1. bare amorphous HfO2, surface Hf atom (bonded to 5 O, and to S of the adsorbate; 1.7 Å below the adsorbate-free surface's top heavy atom) beside reacted EtSH (split into C2H5S (on Hf) and H (on O)), coverage 0.84 per nm²: HSE06 ΔSCF on r²SCAN+rVV10 geometries (remark: its lab check passed, but had no case like this; one small patch, and a learned potential made the glass; other products may be lower; less sure for a transition metal in a compound) Hf 4f7/2 binding energy shift relative to the substrate peak -0.20 eV